| formula | space group | method | result |
|---|---|---|---|
| Zn6AgNb | P4/mmm, tetragonal | r2SCAN meta-GGA | electrons per atom (filled shells, Nb 4d) 5.4; band centre from the Fermi level (filled shells, Nb 4d) -2.21 eV; electrons per atom (filled shells, Ag 4d) 9.8; band centre from the Fermi level (filled shells, Ag 4d) -5.91 eV; electrons per atom (filled shells, Zn 3d) 10; band centre from the Fermi level (filled shells, Zn 3d) -7.90 eV |
| Ag2Au3In2 | C2/m | r2SCAN meta-GGA | electrons per atom (filled shells, Ag 4d) 9.8; band centre from the Fermi level (filled shells, Ag 4d) -4.83 eV; electrons per atom (filled shells, Au 5d) 9.7; band centre from the Fermi level (filled shells, Au 5d) -4.75 eV; electrons per atom (filled shells, In 5s) 1.4; band centre from the Fermi level (filled shells, In 5s) -5.71 eV |
| PdHgCs2F6 | I4/mmm, tetragonal | r2SCAN meta-GGA | electrons per atom (filled shells, Cs 5p) 6.0; band centre from the valence band top (filled shells, Cs 5p) -7.26 eV; electrons per atom (filled shells, Hg 5d) 9.8; band centre from the valence band top (filled shells, Hg 5d) -5.92 eV; electrons per atom (filled shells, Pd 4d) 8.4; band centre from the valence band top (filled shells, Pd 4d) -1.39 eV |
| RhZnAc2O6 | P21/c, monoclinic | r2SCAN meta-GGA | electrons per atom (filled shells, Ac 5f) 0.4; band centre from the valence band top (filled shells, Ac 5f) -3.23 eV; electrons per atom (filled shells, O 2p) 4.8; band centre from the valence band top (filled shells, O 2p) -3.10 eV |
| Ru4CuBa10O20 | I4/m, tetragonal | r2SCAN+U | electrons per atom (filled shells, Ba 5p) 5.9; band centre from the valence band top (filled shells, Ba 5p) -12.15 eV; electrons per atom (filled shells, Cu 3d) 9.2; band centre from the valence band top (filled shells, Cu 3d) -4.60 eV; electrons per atom (filled shells, Ru 4d) 5.7; band centre from the valence band top (filled shells, Ru 4d) -4.37 eV |
| TaAc2NaO6 | P21/c, monoclinic | r2SCAN meta-GGA | electrons per atom (filled shells, O 2p) 4.9; band centre from the valence band top (filled shells, O 2p) -1.58 eV |
| OsCs2Cl2F4 | Fmmm, orthorhombic | r2SCAN+rVV10 | electrons per atom (filled shells, Cs 5p) 6.0; band centre from the valence band top (filled shells, Cs 5p) -7.94 eV; electrons per atom (filled shells, Os 5d) 5.6; band centre from the valence band top (filled shells, Os 5d) -3.84 eV; electrons per atom (filled shells, Cl 3p) 5.5; band centre from the valence band top (filled shells, Cl 3p) -3.48 eV |
| Zn3PtIr2La3 | P-62m, hexagonal | r2SCAN meta-GGA | electrons per atom (filled shells, Pt 5d) 9.2; band centre from the Fermi level (filled shells, Pt 5d) -3.33 eV; electrons per atom (filled shells, Zn 3d) 10; band centre from the Fermi level (filled shells, Zn 3d) -7.26 eV |
| CuRhZrMg | F-43m, cubic | r2SCAN meta-GGA | electrons per atom (filled shells, Zr 4d) 3.2; band centre from the Fermi level (filled shells, Zr 4d) -2.49 eV; electrons per atom (filled shells, Rh 4d) 8.5; band centre from the Fermi level (filled shells, Rh 4d) -2.68 eV; electrons per atom (filled shells, Cu 3d) 9.7; band centre from the Fermi level (filled shells, Cu 3d) -3.40 eV |
| RhPd3Te2 | Ibam, orthorhombic | r2SCAN meta-GGA | electrons per atom (filled shells, Pd 4d) 9.3; band centre from the Fermi level (filled shells, Pd 4d) -2.78 eV; electrons per atom (filled shells, Rh 4d) 8.4; band centre from the Fermi level (filled shells, Rh 4d) -2.72 eV; electrons per atom (filled shells, Te 5s) 1.8; band centre from the Fermi level (filled shells, Te 5s) -12.57 eV |
| La2PtTe | R-3m | r2SCAN+rVV10 | electrons per atom (filled shells, Te 5s) 1.6; band centre from the Fermi level (filled shells, Te 5s) -11.50 eV; electrons per atom (filled shells, Te 5p) 4.5; band centre from the Fermi level (filled shells, Te 5p) -3.14 eV |
| MnTeI | Pmmn, orthorhombic | r2SCAN+rVV10 | electrons per atom (filled shells, Mn 3d) 5.4; band centre from the Fermi level (filled shells, Mn 3d) -3.65 eV; electrons per atom (filled shells, Te 5s) 1.9; band centre from the Fermi level (filled shells, Te 5s) -11.25 eV; electrons per atom (filled shells, Te 5p) 4.6; band centre from the Fermi level (filled shells, Te 5p) -2.82 eV |
| Rh2CoYC | P4/mmm, tetragonal | r2SCAN meta-GGA | electrons per atom (filled shells, Y 4d) 2.0; band centre from the Fermi level (filled shells, Y 4d) -3.24 eV; electrons per atom (filled shells, Co 3d) 7.8; band centre from the Fermi level (filled shells, Co 3d) -1.98 eV; electrons per atom (filled shells, Rh 4d) 8.1; band centre from the Fermi level (filled shells, Rh 4d) -3.13 eV |
| DyIrIn | P-62m | r2SCAN meta-GGA | electrons per atom (filled shells, In 5p) 2.1; band centre from the Fermi level (filled shells, In 5p) -3.03 eV |
| IrSr6Ba2 | Fm-3m, cubic | r2SCAN meta-GGA | electrons per atom (filled shells, Ba 5p) 6.0; band centre from the Fermi level (filled shells, Ba 5p) -14.79 eV; electrons per atom (filled shells, Ir 5d) 8.9; band centre from the Fermi level (filled shells, Ir 5d) -1.81 eV |
| C11H14N3O5P | P-1, triclinic | r2SCAN+rVV10 | electrons per atom (filled shells, O 2p) 4.7; band centre from the valence band top (filled shells, O 2p) -3.78 eV; electrons per atom (filled shells, N 2p) 3.0; band centre from the valence band top (filled shells, N 2p) -4.79 eV |